monoclinic In₂Te₂Se (space group Cc) by DFT-HSE06 → calculated Eg 1.69 eV
tetragonal iron trigallide (space group P4₂/mnm) by r2SCAN+rVV10 → magnetic moment 0.00 μ_B/atom
Zr4Ni4SnGe3 (space group P-43m) by DFT-HSE06 → calculated lowest direct bandgap 0.75 eV, calculated Eg^SOC 0.73 eV
hexagonal Mo₄Zr₉O₃ (space group P6₃/mmc) by DFT-r2SCAN → mean atomic volume 17.2 Å³ per atom